First-principles data

With r2SCAN, we obtain for an arsenic–beryllium defect pair (As$_{\mathrm{N}}$–Be$_{\mathrm{i}}$) in wurtzite GaN (space group P6$_{3}$mc, no. 186) (charge +2, Cs symmetry, local vibrational mode: the 6th highest of 7, in a phonon gap) a share of the mode's kinetic energy (on an N 1.71 Å from the defect's Be, the highest in share of 3 such) of 0.32, a share of the mode's kinetic energy (on the defect's Be) of 0.30, a share of the mode's kinetic energy (on an N 1.71 Å from the defect's Be, the 2nd highest in share of 3 such) of 0.07, a share of the mode's kinetic energy (on a Ga 2.32 Å from the defect's Be) of 0.07, a share of the mode's kinetic energy (on a Ga 2.31 Å from the defect's Be) of 0.07 and a share of the mode's kinetic energy (on an N 1.71 Å from the defect's Be, the 3rd highest in share of 3 such) of 0.06.
Calculations on an aluminum–carbon defect pair (Al$_{\mathrm{Si}}$–C$_{\mathrm{i}}$) in 4H-SiC (4H polytype, charge +3, Cs symmetry, local vibrational mode: the 4th highest of 7 found about its light atoms, mostly of atoms other than the defect's C and Al, in a phonon gap) with r2SCAN (remark: further local modes may be missing) yield a share of the mode's kinetic energy (on a C 1.87 Å from the defect's Al, the higher in share of 2 such) of 0.26, a share of the mode's kinetic energy (on a C 1.87 Å from the defect's Al, the lower in share of 2 such) of 0.25, a share of the mode's kinetic energy (on a Si 2.48 Å from the defect's Al, the higher in share of 2 such) of 0.07 and a share of the mode's kinetic energy (on a Si 2.48 Å from the defect's Al, the lower in share of 2 such) of 0.07.
Calculations on a phosphorus–phosphorus defect pair (P$_{\mathrm{In}}$–P$_{\mathrm{In}}$) in zinc-blende InP (space group F$\bar{4}$3m, no. 216) (charge -2, C1 symmetry, local vibrational mode: the 9th highest of 10 found about its light atoms, shared by the defect's P and P, in a phonon gap) with r2SCAN (remark: further local modes may be missing) yield a share of the mode's kinetic energy (on the other of the defect's two P) of 0.33, a share of the mode's kinetic energy (on one of the defect's two P) of 0.21, a share of the mode's kinetic energy (on a P 2.17 Å from the defect's P) of 0.17, a share of the mode's kinetic energy (on a P 2.25 Å from the defect's P) of 0.08, a share of the mode's kinetic energy (on a nearby In) of 0.07 and an angle of the motion from a ⟨111⟩ direction (for the other of the defect's two P) of 17 degrees.
Calculations on C on O's site next to C on O's site in HfO2 (space group Pca21) (charge -2, at a 3-fold site of O and a 4-fold site of O, C1 symmetry, local vibrational mode: the highest of 2, mainly a stretch of C-C) with r2SCAN yield a share of the mode's kinetic energy (on one of the defect's two C) of 0.55 and a share of the mode's kinetic energy (on the other of the defect's two C) of 0.44.